Crystal, System, Functional, Remark, "Si–Cl distance in the transition state, breaking bond [Å]", "abs(ν_imag) at the TS, rigid slab [1/cm]", Total net Bader charge of the adsorbed species in the TS geometry [e], ΔZPE‡ (forward) [eV]
cleavage of adsorbed Si2Cl6 to adsorbed SiCl2SiCl3 plus adsorbed Cl on Ni/Si-terminated NiSi(111) precovered to 1.9 dmap per nm², "1.54 nm² cell, dmap: 1-dimethylamino-2-propoxide", rev-vdW-DF2, the layer has a lower arrangement that the search missed; the saddle is mainly another motion than the bond's breaking, 2.10, 72, -0.40, -0.02
dissociation of SiHCl3* into SiHCl2* and Cl* on the Si-terminated Mo3Si(110) surface precovered with 8.9 Si atoms/nm², 1.35 nm² of surface per periodic cell, rev-vdW-DF2, -, 2.25, 26, -0.36, -0.04